{"formula": "monoclinic hafnium oxide", "case": "nearest-neighbor F_O–Hᵢ pair, O site with 3 Hf ligands, mean bond length 2.08 Å, net spin moment 1 μB when the charge is +1 and 0 μB when it is 0, metastable geometry at charge +1", "xc": "HSE06 hybrid DFT", "remark": "one charge is never the lowest (negative U); one vibration describes it poorly; the host also self-traps holes; such barriers missed their lab check, and real ones can be far lower", "classical thermal barrier for hole capture from the 1D configuration-coordinate model, starting charge state 0 [eV]": 0.09, "Marcus barrier height for hole trapping at the defect with charge 0 [eV]": 0.00}
{"formula": "InGaZnO₄ (amorphous)", "case": "In atom (neighbours O at 2.09, 2.09, 2.14 and 2.30 Å; H at 1.84 Å; nearest metal Ga at 3.14 Å; 1.84 Å from the defect) at an O vacancy holding one H (charge -1; as H on metal; the missing O was bonded to 1 In, 2 Ga and 1 Zn; nearest metals Ga at 2.0 Å, Zn at 2.0 Å, Ga at 2.2 Å, In at 2.4 Å and Zn at 3.3 Å)", "xc": "r2SCAN ΔSCF", "remark": "not checked against measurements; a learned potential made the glass; it may ionize in a larger cell; metals trap two of the electrons, and in HSE06 such forms are almost never as stable as charge +1; without the cell's charged background, about 0.2 eV higher per unit of positive charge", "core-electron binding energy shift ΔCEBE of In 3d from the In mean in the defect-free film [eV]": -0.44}
{"formula": "gaseous CrS3", "case": "name: chromium trisulfide", "xc": "ωB97X-D3(BJ)", "center–ligand internuclear distance R(Cr–S) [Å]": 2.017, "minimum S-Cr-S angle [deg]": 115, "maximum bond angle θ(S-Cr-S) [deg]": 116}
{"formula": "the gas-phase dissociation RhMeCl2 → RhMeCl + Cl", "xc": "CCSD(T)//ωB97X-D3(BJ)", "remark": "not checked against measurements; a ground state's spin is unsure", "bond strength (BDE, 0 K) [eV]": 3.02}
{"formula": "gas-phase reaction Mg(EtCp)2 → Mg(EtCp) + EtCp", "xc": "ωB97M-V//PBE0-D3(BJ)", "remark": "not checked against measurements", "bond-breaking enthalpy at 298 K [kJ mol⁻¹]": 340.8, "G(products) − G(reactants) at 298 K and 1 bar [kJ mol⁻¹]": 280, "G(products) − G(reactants) at 500 K and 1 bar [kJ mol⁻¹]": 236, "G(products) − G(reactants) at 700 K and 1 bar [kJ mol⁻¹]": 193}
{"formula": "one added water molecule (whole or as two hydroxyls) in amorphous In-Ga-Zn oxide (In:Ga:Zn = 1:3:6)", "case": "at a site beside a void where it rests at charge 0 as two hydroxyls, with O bonded to Ga at 1.94 Å, Zn at 1.97 Å, Zn at 2.25 Å, and O bonded to Zn at 1.95 Å, Zn at 1.97 Å", "xc": "HSE06 (relaxed in HSE06)", "remark": "a learned potential made the glass; not checked against measurements, and a related check on crystals missed; one site in one model", "energy difference ΔE (two hydroxyls minus intact molecule) [eV]": 0.00}
{"formula": "amorphous SiO2 with 4.1 OH per nm²", "case": "reaction [C4H7O2]* + Ru(tmm)(CO)3 → [C4H7O2]Ru(tmm)(CO)2* + CO (Ru(tmm)(CO)3 = tricarbonyl(trimethylenemethane)ruthenium) at a full inhibitor layer of butanoic acid (bound by nPrCOOH + OH* → C4H7O2* + H2O; 3.4 per nm²), less one molecule per cell,, 1.45 nm² cell, gas at 10 Pa", "xc": "transition-state theory on optB88-vdW//r2SCAN+rVV10", "remark": "not checked against measurements; an unconfirmed saddle; one patch of a glass that a learned potential made; the slab has a lower form; with estimated vibrations", "log10[k(250 °C)/s⁻¹] for the adsorbed precursor state reacting": -3.5}
{"formula": "[In(H₂O)₆]^3+ + H₂PO₄^- <=> [In(H₂PO₄)(H₂O)₅]^2+ + H₂O (aqueous)", "case": "ligand, in any protonation state: phosphate", "xc": "r2SCAN-D4/SMD//B3LYP-D4 with no outer waters", "remark": "the same calculation in ωB97M-V/SMD missed its lab check; the method's mean absolute error on like measurements is 8.8 log units", "decadic logarithm of the complexation constant at 25 °C": 10.0}
{"formula": "rutile TiO2", "sg": "P42/mnm", "case": "vacancy of Ti next to interstitial H, charge -3, atom: Ti with 6 O at 1.81 to 2.11 Å, 2.8 Å from the defect", "xc": "PBEsol ΔSCF on r2SCAN geometries", "remark": "such values missed their lab check, which had only other elements", "Ti 2p XPS chemical shift relative to the defect-free host [eV]": -0.36}
{"formula": "exchange reaction WOF₄(g) + Al(CH₃)₃(g) → WO(CH₃)F₃(g) + Al(CH₃)₂F(g)", "xc": "PW6B95-D3(BJ)//ωB97X-D3(BJ)", "remark": "not checked against measurements", "ΔH_rxn at 298 K [kJ mol⁻¹]": -66.7}
{"formula": "gaseous cyclopentanone", "xc": "r2SCAN-D4//ωB97X-D3(BJ)", "adiabatic ionization potential [eV]": 8.83}
{"formula": "gas-phase reaction Ru(CO)4(N2) → Ru(CO)3(N2) + CO", "xc": "PBE0-D3(BJ)", "remark": "this method missed its lab check", "bond-breaking enthalpy at 298 K [kJ mol⁻¹]": 122.4, "ΔS(298 K, 1 bar) for the reaction [J/(mol K)]": 161}